Simulation summary

Within hybrid DFT (HSE06), Tc at the Al position in α-Al2O3 (R-3c) (charge +2, spin 1, about C1 symmetry, nucleus: O with 1 Tc at 1.87 Å and 3 Al at 1.91 to 2.11 Å, 1.87 Å from the atom with the most spin) (remark: the sign means little, as η is near 1) is found to have a ¹⁷O NQCC of 3.18 MHz and an asymmetry parameter η of 0.96. Within hybrid DFT (HSE06), the F-Si pair (F(O)–Si(Hf)) in monoclinic HfO2 (P21/c) (charge 0, spin 1/2, on the O site with 3 Hf at a mean 2.08 Å, about C1 symmetry, nucleus: O with 1 Si at 1.72 Å and 2 Hf at 2.12 to 2.13 Å, 1.72 Å from the atom with the most spin) (remark: the sign means little, as η is near 1) is found to have a ¹⁷O NQCC of -2.50 MHz and an asymmetry parameter η of 0.92. Ni on Zn's site in wurtzite ZnO (P63mc) (charge 0, spin 1, about Cs symmetry, nucleus: O with 4 Zn at 1.97 to 1.98 Å, 3.18 Å from the atom with the most spin) was studied in PBEsol on HSE06 geometries, where its ¹⁷O NQCC equals -0.14 MHz and its ∫(ρ↑ − ρ↓) dV over the atom's Voronoi cell equals -0.001 electrons. Within r2SCAN on HSE06 geometries, P on Si's site next to P on Si's site in Si2N2O (Cmc21) (charge -1, spin 1/2, about C1 symmetry, nucleus: O with 1 P at 1.62 Å and 1 Si at 1.64 Å, 1.62 Å from the atom with the most spin) (remark: this charge is never the stable one) is found to have a ¹⁷O NQCC of -5.38 MHz and a ∫(ρ↑ − ρ↓) dV over the atom's Voronoi cell of 0.091 electrons. The Ga-Sc pair (Ga(Mg)–Sc(Mg)) in periclase (MgO) (charge -1, spin 1/2, about C2v symmetry, nucleus: O with 5 Mg at 2.04 to 2.15 Å and 1 Ga at 2.19 Å, 4.54 Å from the atom with the most spin, mean of 2 alike) was studied in r2SCAN on HSE06 geometries, where its ¹⁷O NQCC equals -0.78 MHz and its ∫(ρ↑ − ρ↓) dV over the atom's Voronoi cell equals -0.008 electrons. The Si-vacancy pair (Si(Zr)–V(O)) in monoclinic ZrO2 (P21/c) (charge -1, spin 1/2, on the O site with 3 Zr at a mean 2.09 Å, about C1 symmetry, nucleus: O with 3 Zr at 2.06 to 2.15 Å, 2.95 Å from the atom with the most spin) was studied in r2SCAN on HSE06 geometries, where its ¹⁷O NQCC equals -0.95 MHz and its ∫(ρ↑ − ρ↓) dV over the atom's Voronoi cell equals 0.019 electrons. Within r2SCAN on HSE06 geometries, Y at the Zr position in ordered Hf0.5Zr0.5O2 (Pc) (polar orthorhombic phase, Hf and Zr in alternate (001) planes, charge 0, spin 1/2, about C1 symmetry, nucleus: O with 2 Hf at 2.05 to 2.28 Å and 1 Zr at 2.18 Å, 2.39 Å from the atom with the most spin) (remark: a lower, rearranged state exists) is found to have a ¹⁷O NQCC of -4.32 MHz and a ∫(ρ↑ − ρ↓) dV over the atom's Voronoi cell of 0.280 electrons. Within r2SCAN on HSE06 geometries, Zr on Si's site next to interstitial Li in α-quartz SiO2 (P3221) (charge 0, spin 1/2, about C2 symmetry, nucleus: O with 1 Si at 1.59 Å and 1 Zr at 1.95 Å, 1.95 Å from the atom with the most spin, mean of 2 alike) is found to have a ¹⁷O NQCC of -2.28 MHz and a ∫(ρ↑ − ρ↓) dV over the atom's Voronoi cell of 0.032 electrons. Within r2SCAN on HSE06 geometries, Rh on Ga's site in InGaZnO4 (P2/m) (Ga and Zn ordered in rows, charge 0, spin 1, about Cs symmetry, nucleus: O with 1 Ga at 1.87 Å, 2 Zn at 1.97 to 2.25 Å and 1 Rh at 2.05 Å, 2.05 Å from the atom with the most spin, mean of 2 alike) is found to have a ¹⁷O NQCC of 5.31 MHz and a ∫(ρ↑ − ρ↓) dV over the atom's Voronoi cell of 0.151 electrons. Y at the Ge position in quartz-type GeO2 (charge +2, spin 3/2, about C1 symmetry, nucleus: O with 1 Ge at 1.83 Å and 1 Y at 2.27 Å, 2.92 Å from the atom with the most spin) was studied in r2SCAN on HSE06 geometries (remark: a lower, rearranged state exists; a state with opposed spins is lower; the ground state is unsure), where its ¹⁷O NQCC equals -12.6 MHz and its ∫(ρ↑ − ρ↓) dV over the atom's Voronoi cell equals 0.795 electrons. Co at the Hf position in hafnon (HfSiO4) (charge -2, spin 3/2, about Cs symmetry, nucleus: O with 1 Si at 1.61 Å, 1 Co at 2.15 Å and 1 Hf at 2.16 Å, 2.15 Å from the atom with the most spin, mean of 2 alike) was studied in PBEsol on HSE06 geometries (remark: the sign means little, as η is near 1), where its ¹⁷O NQCC equals 2.74 MHz. K on Ga's site in β-Ga2O3 (C2/m) (charge -1, spin 1/2, on the Ga site with 6 O at a mean 2.00 Å, about C1 symmetry, nucleus: O with 2 Ga at 1.91 to 2.08 Å and 1 K at 2.35 Å, with the most spin) was studied in r2SCAN on HSE06 geometries (remark: this charge is never the stable one), where its ¹⁷O NQCC equals -11.1 MHz and its ∫(ρ↑ − ρ↓) dV over the atom's Voronoi cell equals 0.746 electrons. The Al-Zr pair (Al(La)–Zr(La)) in hexagonal La2O3 (charge 0, spin 1/2, about Cs symmetry, nucleus: O with 1 Al at 1.78 Å, 1 Zr at 2.34 Å and 2 La at 2.51 Å, 2.34 Å from the atom with the most spin) was studied in r2SCAN on HSE06 geometries (remark: this charge is never the stable one), where its ¹⁷O NQCC equals -1.47 MHz and its ∫(ρ↑ − ρ↓) dV over the atom's Voronoi cell equals 0.051 electrons. Cr at the Sn position in rutile SnO2 (P42/mnm) (charge -1, spin 3/2, about D2h symmetry, nucleus: O with 1 Cr at 2.02 Å and 2 Sn at 2.04 Å, 2.02 Å from the atom with the most spin, mean of 2 alike) was studied in r2SCAN on HSE06 geometries, where its ¹⁷O NQCC equals 6.29 MHz and its ∫(ρ↑ − ρ↓) dV over the atom's Voronoi cell equals 0.018 electrons. N on O's site next to P on Si's site in ZrSiO4 (I41/amd) (charge -1, spin 1/2, about C1 symmetry, nucleus: O with 1 P at 1.55 Å and 2 Zr at 2.25 to 2.27 Å, 2.27 Å from the atom with the most spin) was studied in r2SCAN on HSE06 geometries (remark: this charge is never the stable one), where its ¹⁷O NQCC equals -5.02 MHz and its ∫(ρ↑ − ρ↓) dV over the atom's Voronoi cell equals 0.029 electrons. The Zr-Zr pair (Zr(Y)–Zr(Y)) in cubic Y2O3 (Ia-3) (charge -1, spin 1/2, on the Y site with 6 O at a mean 2.28 Å and the Y site with 6 O at a mean 2.28 Å, about C1 symmetry, nucleus: O with 1 Zr at 2.16 Å and 3 Y at 2.25 to 2.32 Å, 2.16 Å from the atom with the most spin) was studied in r2SCAN on HSE06 geometries, where its ¹⁷O NQCC equals -0.85 MHz and its ∫(ρ↑ − ρ↓) dV over the atom's Voronoi cell equals 0.057 electrons.